Computed values

Crystal & Symmetry & Method & Atomic volume [Å3/atom] \\
\hline
Na2BiF5 & Amm2 & r²SCAN & 14.1 \\